Computed values

| Formula | Space group | System | Functional | Remark | Result |
|---|---|---|---|---|---|
| ordered Sr0.5Ca0.5O | P4/mmm, No. 123 | neutral Ca_i defect, 32-atom cell | TASK | doubtful | net spin moment of the cell 0.148 μB; largest spin moment on one atom 0.122 μB |
| CsTlBr4 | P212121, No. 19 | Se_Br defect (site 1 of 4), 6.25% Se | r2SCAN+D3(BJ)-ATM | doubtful | net spin moment of the cell 0.333 μB; largest spin moment on one atom 0.178 μB |
| wurtzite MgSe | P63mc, No. 186 | Si_Se defect, 1 in 36 | r²SCAN | - | net spin moment of the cell 2 μB |
| stannite Cu2FeSnS4 | - | Zn_Cu defect, 1 in 8 | r2SCAN+rVV10 | not the ground state | net spin moment of the cell 15.05 μB; largest spin moment on one atom 3.263 μB |
| Sr3Hf3HO8 | I4/mcm, No. 140 | middle pair | HSE | doubtful | net spin moment of the cell 0.500 μB; largest spin moment on one atom 0.041 μB |
| Cu2SiS3 | Cmc21, No. 36 | Cd_Cu defect, 1 in 12 | GGA-PBEsol | - | net spin moment of the cell 0.920 μB; largest spin moment on one atom 0.158 μB |
| orthorhombic LaTaO4 | - | Ba_La defect, 1 in 4 | r²SCAN | - | net spin moment of the cell 1 μB; largest spin moment on one atom 0.489 μB |
| thortveitite-type Sc2Ge2O7 | - | B_Ge defect, 1 in 6 | GGA-PBEsol | - | net spin moment of the cell 1 μB; largest spin moment on one atom 0.395 μB |